First-principles data

r2SCAN+rVV10 + transition-state theory with a kT/h prefactor run on a-HfO2/a-In2O3 interface with a nearby oxygen vacancy, 0.6 Å into the amorphous In2O3 from interface 1, total charge 0, reaction: the O vacancy + H2 → 2 H on its cations (remark: one path at one site in one model; not checked against measurements) finished: log10 of the zero-point-energy-corrected forward reaction frequency in Hz (s⁻¹) at 125 °C = 0.6, log10 of the zero-point-energy-corrected forward reaction frequency in Hz (s⁻¹) at 400 °C = 5.9, log10(k_rev/s⁻¹) with zero-point energy correction at 125 °C = 1.0, log10(k_rev/s⁻¹) with zero-point energy correction at 400 °C = 6.1
HSE06 + transition-state theory with a kT/h prefactor run on a C dangling bond (backed by three Si) near the interface of SiO2 on the polar faces of 4H-SiC, 0.8 Å into the 4H-SiC from interface 2, the C face, (000-1), of 4H-SiC against SiO2, total charge 0, reaction: C• + HF → C-F + H (remark: one path at one site in one model; not checked against measurements) finished: log10 of the zero-point-energy-corrected forward reaction frequency in Hz (s⁻¹) at 125 °C = -20.4, log10 of the zero-point-energy-corrected forward reaction frequency in Hz (s⁻¹) at 400 °C = -6.5, log10(k_rev/s⁻¹) with zero-point energy correction at 125 °C = 1.0, log10(k_rev/s⁻¹) with zero-point energy correction at 400 °C = 6.1
HISS + transition-state theory with a kT/h prefactor run on regular network O atom close to the interface of amorphous Al2O3 on amorphous InGaZn4O7, 1.0 Å into the amorphous InGaZn4O7 from interface 1, total charge +1, reaction: among the atoms of O-H, a step that breaks Zn-O and O-H and forms In-O and O-H (remark: one path at one site in one model; a more direct path may be much lower; not checked against measurements) finished: log10 of the zero-point-energy-corrected forward reaction frequency in Hz (s⁻¹) at 125 °C = 3.9, log10 of the zero-point-energy-corrected forward reaction frequency in Hz (s⁻¹) at 400 °C = 7.8
r2SCAN + transition-state theory with a kT/h prefactor run on Si2N2O on a Si(001) substrate, Si dangling bond (backed by three Si, a centre of the Pb family) near the interface, 0.8 Å into the Si from interface 1, total charge 0, reaction: Si-H → H in one of that atom's back bonds (remark: one path at one site in one model; the same calculation in HSE06 missed its lab check) finished: log10 of the zero-point-energy-corrected forward reaction frequency in Hz (s⁻¹) at 125 °C = -7.8, log10 of the zero-point-energy-corrected forward reaction frequency in Hz (s⁻¹) at 400 °C = 0.9
HISS + transition-state theory with a kT/h prefactor run on three-coordinated Si defect (2 × Si, 1 × O neighbors) near the interface of Si(001) with a SiO2/HfO2 stack, SiO2 next to the Si, 0.5 Å into the Si from interface 4, the lower (001) face of Si against SiO2, total charge 0, reaction: Si-H + H′2 → Si-H′ + HH′ (remark: one path at one site in one model; the reactants have a lower arrangement; the same calculation in HSE06 missed its lab check) finished: log10 of the zero-point-energy-corrected forward reaction frequency in Hz (s⁻¹) at 125 °C = -9.3, log10 of the zero-point-energy-corrected forward reaction frequency in Hz (s⁻¹) at 400 °C = 0.0
RPBE + transition-state theory with a kT/h prefactor run on regular germanium-germanium bond near the interface of GeO2 on Ge(001), 1.1 Å into the Ge from interface 1, total charge 0, reaction: Ge-Ge + HF → Ge-F + H-Ge (remark: one path at one site in one model; more than one step, with one saddle converged; not checked against measurements) finished: log10 of the zero-point-energy-corrected forward reaction frequency in Hz (s⁻¹) at 125 °C = -17.1, log10 of the zero-point-energy-corrected forward reaction frequency in Hz (s⁻¹) at 400 °C = -4.6, log10(k_rev/s⁻¹) with zero-point energy correction at 125 °C = 0.1, log10(k_rev/s⁻¹) with zero-point energy correction at 400 °C = 5.6
r2SCAN + transition-state theory with a kT/h prefactor run on a regular O atom near the interface of amorphous Al2O3 on amorphous InGaZnO4, 2.0 Å into the amorphous Al2O3 from interface 2, total charge +1, reaction: O-H → H on another O, sought towards the channel's middle (remark: one path at one site in one model; not checked against measurements) finished: log10 of the zero-point-energy-corrected forward reaction frequency in Hz (s⁻¹) at 125 °C = 10.1, log10 of the zero-point-energy-corrected forward reaction frequency in Hz (s⁻¹) at 400 °C = 11.5
HSE06 + transition-state theory with a kT/h prefactor run on O-vacancy defect near the interface of an amorphous SiO2 film on amorphous InGaZnO4 (model #2), 0.4 Å into the amorphous SiO2 from interface 1, total charge +2, reaction: H in the O vacancy + H on a nearby anion → the vacancy + H2 (remark: one path at one site in one model; no saddle lies above both ends; not checked against measurements) finished: log10 of the zero-point-energy-corrected forward reaction frequency in Hz (s⁻¹) at 125 °C = -9.1, log10 of the zero-point-energy-corrected forward reaction frequency in Hz (s⁻¹) at 400 °C = 0.1
r2SCAN + transition-state theory with a kT/h prefactor run on regular silicon-silicon bond near the interface of SiO2 on Si(001), 0.2 Å into the amorphous SiO2 from interface 2, total charge 0, reaction: Si-Si + H2O → Si-OH + H-Si (remark: one path at one site in one model; the bonds that change differ from those named; an end point may not be fully relaxed; not checked against measurements) finished: log10 of the zero-point-energy-corrected forward reaction frequency in Hz (s⁻¹) at 125 °C = -13.3, log10 of the zero-point-energy-corrected forward reaction frequency in Hz (s⁻¹) at 400 °C = -2.4, log10(k_rev/s⁻¹) with zero-point energy correction at 125 °C = -9.6, log10(k_rev/s⁻¹) with zero-point energy correction at 400 °C = -0.2
HISS + transition-state theory with a kT/h prefactor run on a-HfO2/a-Al2O3 interface with a nearby oxygen vacancy, 0.9 Å into the amorphous Al2O3 from interface 1, total charge 0, reaction: the O vacancy + H2 → 2 H on its cations (remark: one path at one site in one model; not checked against measurements) finished: log10 of the zero-point-energy-corrected forward reaction frequency in Hz (s⁻¹) at 125 °C = 10.6, log10 of the zero-point-energy-corrected forward reaction frequency in Hz (s⁻¹) at 400 °C = 11.8
LC-ωPBE + transition-state theory with a kT/h prefactor run on Si dangling-bond defect backed by Ge, O and Si, one each, near the interface of HfO2/SiO2 on Si0.75Ge0.25(001) strained to Si, 0.6 Å into the Si0.75Ge0.25 from interface 1, the upper (001) face of Si0.75Ge0.25 against SiO2, total charge 0, reaction: Si• + H2S → Si-SH + H (remark: one path at one site in one model; the released atom ends up bonded, not free; an end point may not be fully relaxed; more than one step, with one saddle converged; not checked against measurements) finished: log10 of the zero-point-energy-corrected forward reaction frequency in Hz (s⁻¹) at 125 °C = 5.9, log10 of the zero-point-energy-corrected forward reaction frequency in Hz (s⁻¹) at 400 °C = 9.0
r2SCAN + transition-state theory with a kT/h prefactor run on V_O near the orthorhombic Hf0.5Zr0.5O2(100)/amorphous SiO2 interface, 3.0 Å into the orthorhombic Hf0.5Zr0.5O2 from interface 1, total charge +1, reaction: H in the O vacancy → the vacancy + H on a nearby anion (remark: one path at one site in one model; not checked against measurements) finished: log10 of the zero-point-energy-corrected forward reaction frequency in Hz (s⁻¹) at 125 °C = -26.3, log10 of the zero-point-energy-corrected forward reaction frequency in Hz (s⁻¹) at 400 °C = -10.1, log10(k_rev/s⁻¹) with zero-point energy correction at 125 °C = -0.4, log10(k_rev/s⁻¹) with zero-point energy correction at 400 °C = 5.2
HSE06 + transition-state theory with a kT/h prefactor run on an O vacancy near the interface of amorphous HfO2 on amorphous InGa3Zn2O8, 1.0 Å into the amorphous HfO2 from interface 1, total charge +2, reaction: H in the O vacancy + H on a nearby anion → the vacancy + H2 (remark: one path at one site in one model; the H2 is bound to the site; the reactants have a lower arrangement; not checked against measurements) finished: log10 of the zero-point-energy-corrected forward reaction frequency in Hz (s⁻¹) at 125 °C = 6.5, log10 of the zero-point-energy-corrected forward reaction frequency in Hz (s⁻¹) at 400 °C = 9.4
HSE06 + transition-state theory with a kT/h prefactor run on regular Al-O bond near the interface of Al2O3 on As-terminated In0.5Ga0.5As(001), 1.0 Å into the amorphous Al2O3 from interface 1, the upper As-terminated (001) face of In0.5Ga0.5As against Al2O3, total charge 0, reaction: Al-O + HF → Al-F + H-O (remark: one path at one site in one model; the bonds that change differ from those named; not checked against measurements) finished: log10 of the zero-point-energy-corrected forward reaction frequency in Hz (s⁻¹) at 125 °C = -0.4, log10 of the zero-point-energy-corrected forward reaction frequency in Hz (s⁻¹) at 400 °C = 5.3, log10(k_rev/s⁻¹) with zero-point energy correction at 125 °C = 4.2, log10(k_rev/s⁻¹) with zero-point energy correction at 400 °C = 8.0
HSE06 + transition-state theory with a kT/h prefactor run on a regular Al-O bond near the interface of amorphous Al2O3 on amorphous In3GaZn2O8, 2.8 Å into the amorphous Al2O3 from interface 2, total charge 0, reaction: among the atoms of Al-O + HF, a step that breaks O-Al, Al-O, Al-O and O-H and forms Al-O, Al-O and O-H (remark: one path at one site in one model; a more direct path may be much lower; more than one step, with one saddle converged; not checked against measurements) finished: log10 of the zero-point-energy-corrected forward reaction frequency in Hz (s⁻¹) at 125 °C = 6.9, log10 of the zero-point-energy-corrected forward reaction frequency in Hz (s⁻¹) at 400 °C = 9.6, log10(k_rev/s⁻¹) with zero-point energy correction at 125 °C = 1.1, log10(k_rev/s⁻¹) with zero-point energy correction at 400 °C = 6.2
RPBE + transition-state theory with a kT/h prefactor run on a regular In-O bond near the interface of amorphous HfO2 on amorphous In3GaZn2O8, 2.3 Å into the amorphous In3GaZn2O8 from interface 1, total charge 0, reaction: In-O + H2 → In-H + H-O (remark: one path at one site in one model; the bonds that change differ from those named; not checked against measurements) finished: log10 of the zero-point-energy-corrected forward reaction frequency in Hz (s⁻¹) at 125 °C = -1.0, log10 of the zero-point-energy-corrected forward reaction frequency in Hz (s⁻¹) at 400 °C = 4.9, log10(k_rev/s⁻¹) with zero-point energy correction at 125 °C = 6.8, log10(k_rev/s⁻¹) with zero-point energy correction at 400 °C = 9.6
HISS + transition-state theory with a kT/h prefactor run on a regular Zn-O bond near the interface of amorphous HfO2 on amorphous InGaZnO4, 0.4 Å into the amorphous HfO2 from interface 1, total charge 0, reaction: Zn-O + H2 → Zn-H + H-O (remark: one path at one site in one model; the reactants have a lower arrangement; not checked against measurements) finished: log10 of the zero-point-energy-corrected forward reaction frequency in Hz (s⁻¹) at 125 °C = 2.9, log10 of the zero-point-energy-corrected forward reaction frequency in Hz (s⁻¹) at 400 °C = 7.2
HSE06 + transition-state theory with a kT/h prefactor run on a Si dangling bond (backed by three Si) near the interface of Al2O3 on Si(001), 0.9 Å into the Si from interface 1, the upper (001) face of Si against Al2O3, total charge 0, reaction: Si• + NH3 → Si-NH2 + H (remark: one path at one site in one model; the bonds that change differ from those named; the released atom ends up bonded, not free; not checked against measurements) finished: log10 of the zero-point-energy-corrected forward reaction frequency in Hz (s⁻¹) at 125 °C = -8.2, log10 of the zero-point-energy-corrected forward reaction frequency in Hz (s⁻¹) at 400 °C = 0.6
HISS + transition-state theory with a kT/h prefactor run on Si4O5N2 on a Si(001) substrate, Si dangling bond (backed by three Si, a model of the Pb1 centre) near the interface, 1.0 Å into the Si from interface 2, total charge 0, reaction: Si-H + H2O → Si-OH + H2 (remark: one path at one site in one model; the bonds that change differ from those named; not checked against measurements) finished: log10 of the zero-point-energy-corrected forward reaction frequency in Hz (s⁻¹) at 125 °C = -11.3, log10 of the zero-point-energy-corrected forward reaction frequency in Hz (s⁻¹) at 400 °C = -1.2
r2SCAN + transition-state theory with a kT/h prefactor run on unsaturated bond on a Ga atom bonded to three N atoms, close to the interface of Si3N4 on the polar faces of GaN, 0.6 Å into the GaN from interface 1, the Ga face, (0001), of GaN against Si3N4, total charge 0, reaction: among the atoms of Ga-H + HF, a step that breaks Ga-H, Ga-F, Si-F and N-H and forms Ga-F and H-H (remark: one path at one site in one model; a more direct path may be much lower; not checked against measurements) finished: log10 of the zero-point-energy-corrected forward reaction frequency in Hz (s⁻¹) at 125 °C = -5.1, log10 of the zero-point-energy-corrected forward reaction frequency in Hz (s⁻¹) at 400 °C = 2.5, log10(k_rev/s⁻¹) with zero-point energy correction at 125 °C = -0.4, log10(k_rev/s⁻¹) with zero-point energy correction at 400 °C = 5.2
r2SCAN+rVV10 + transition-state theory with a kT/h prefactor run on an O vacancy near the interface of SiO2 on Si0.5Ge0.5(001) strained to Si, 0.9 Å into the Si0.5Ge0.5 from interface 1, total charge 0, reaction: Si-Si + H2 → Si-H + H-Si (remark: one path at one site in one model; the reactants have a lower arrangement; not checked against measurements) finished: log10 of the zero-point-energy-corrected forward reaction frequency in Hz (s⁻¹) at 125 °C = -4.6, log10 of the zero-point-energy-corrected forward reaction frequency in Hz (s⁻¹) at 400 °C = 2.8
HSE06 + transition-state theory with a kT/h prefactor run on a regular Hf-O bond near the interface of monoclinic HfO2(001) on amorphous SiO2, 0.3 Å into the monoclinic HfO2 from interface 1, total charge 0, reaction: Hf-O + NH3 → Hf-NH2 + H-O (remark: one path at one site in one model; not checked against measurements) finished: log10 of the zero-point-energy-corrected forward reaction frequency in Hz (s⁻¹) at 125 °C = -14.2, log10 of the zero-point-energy-corrected forward reaction frequency in Hz (s⁻¹) at 400 °C = -2.9, log10(k_rev/s⁻¹) with zero-point energy correction at 125 °C = 3.2, log10(k_rev/s⁻¹) with zero-point energy correction at 400 °C = 7.4
RPBE + transition-state theory with a kT/h prefactor run on a Si dangling bond (backed by two Si and one O) near the interface of SiO2 on Si0.75Ge0.25(001) strained to Si, 0.7 Å into the Si0.75Ge0.25 from interface 2, total charge 0, reaction: Si• + HF → Si-F + H (remark: one path at one site in one model; the released atom ends up bonded, not free; not checked against measurements) finished: log10 of the zero-point-energy-corrected forward reaction frequency in Hz (s⁻¹) at 125 °C = 6.2, log10 of the zero-point-energy-corrected forward reaction frequency in Hz (s⁻¹) at 400 °C = 9.2, log10(k_rev/s⁻¹) with zero-point energy correction at 125 °C = -5.6, log10(k_rev/s⁻¹) with zero-point energy correction at 400 °C = 2.2
HISS + transition-state theory with a kT/h prefactor run on near-interface Ga dangling bond with three N back-bonds at Al2SiO5/GaN(0001), 0.9 Å into the GaN from interface 1, the Ga face, (0001), of GaN against Al2SiO5, total charge 0, reaction: Ga• + H2 → Ga-H + H (remark: one path at one site in one model; the released atom ends up bonded, not free; not checked against measurements) finished: log10 of the zero-point-energy-corrected forward reaction frequency in Hz (s⁻¹) at 125 °C = 7.2, log10 of the zero-point-energy-corrected forward reaction frequency in Hz (s⁻¹) at 400 °C = 9.8